Compound & System & Functional & Remark & Result \\
\hline
diffusion of the pair of substitutional Ru and a vacancy on Ti sites along the (011) twin boundary in C54 TiSi2 & with a the shortest axis and c the longest & RPBE & not checked against measurements & ΔE$_{seg}$ (reference: same defect in bulk TiSi$_2$, negative = segregation favored) -0.31 eV \\
CoSi$_2$(111) without adsorbates, its outer trilayer consisting of one Co plane between two Si planes & C atom (bonded to 3 H and N; one of 8 alike) of intact adsorbed Hf(NMe2)4, coverage 0.91 per nm² & r2SCAN ΔSCF on r2SCAN+rVV10 geometries & not checked against measurements & core-level C 1s binding-energy shift (relative to C bonded to 3 H and N in gaseous Hf(NMe2)4, a mean over 8 such atoms, after adding the adsorbate-free surface's work function) -0.21 eV; initial-state part of the C 1s shift (relative to C bonded to 3 H and N in gaseous Hf(NMe2)4, a mean over 8 such atoms, after adding the adsorbate-free surface's work function) 1.90 eV; final-state (screening) part of the C 1s shift (relative to C bonded to 3 H and N in gaseous Hf(NMe2)4, a mean over 8 such atoms, after adding the adsorbate-free surface's work function) -2.11 eV \\
parallel two-layer stack of MgBr$_2$ on ZrSe$_2$ during interlayer slip from the AbC AbC state to the AbC BcA state & sites lettered from the bottom, anions in capitals, strained to a common lattice & optB86b-vdW & not checked against measurements; sensitive to the choice of valence shells & AbC AbC-stacked interlayer binding energy 18.50 meV/Å²; barrier for layer sliding away from the AbC AbC registry 18.93 meV per unit cell; interlayer sliding barrier per area (AbC AbC start) 1.525 meV/Å²; sliding barrier starting from the AbC BcA stacking configuration 6.75 meV per unit cell; maximum interlayer shear stress for sliding out of AbC AbC stacking 309 MPa \\
amorphous InZnO_x (In/Zn = 1/3) & O atom (bonded to 3 In and 2 Zn; 3.21 Å from the defect) at an O vacancy holding one H (charge +1; as H on metal; the missing O was bonded to 1 In and 3 Zn; nearest metals Zn at 1.7 Å, Zn at 2.2 Å, In at 2.2 Å, Zn at 2.5 Å and Zn at 3.2 Å) & DFT-r2SCAN & not checked against measurements; a learned potential made the glass; without the cell's charged background, about 0.2 eV higher per unit of positive charge; with the core hole its sign may differ & initial-state O 1s core-level binding energy shift relative to the O average in the defect-free film 0.17 eV; change in the atom's initial-state O 1s binding energy on introducing the defect 0.01 eV \\